Simulation summary

When CoPt (ordered face-centred tetragonal, P4/mmm) is measured, the resistivity is 27 μΩ cm (slowly cooled, 23 wt% Co, approximate value). Within DFT (PBEsol), L10 CoPt is found to have a resistivity at 300 K with current parallel to a of 3.6 uOhm cm and a c-axis resistivity at 300 K of 4.5 uOhm cm.